Calculated properties

## ZrSnSe₂S₂ (space group P-4, No. 81), pressurized to 1.5 GPa
rSCAN results
electron effective mass: 0.61 m_e

## NpNi2 (space group R-3m)
r2SCAN results
formation energy: -0.26 eV/atom

## TlMgSbBr6 (space group P-31m)
r2SCAN results
formation energy: -1.17 eV/atom

## Mo16AgAu (space group C2/m), +1.6% uniaxial strain along [100]
HSE12 results
density of states within about 0.4 eV of the Fermi level: 0.595 states/eV per atom

## Ru₃Co₂Ag₅ (space group R-3m, No. 166)
MACE-MPA-0 (machine-learned potential) results
volume: 15.7 Å³/atom

## Mg2MoO5 (space group Cmcm), at 5 GPa
PBEsol results
volume: 11.4 Å³/atom

## TaWCo₃Cu (space group R3m, No. 160)
r2SCAN+rVV10 results
volume: 12.7 Å³/atom

## PbCdZn2Se4 (space group P3m1)
vdW-DF-cx results
volume: 28.1 Å³/atom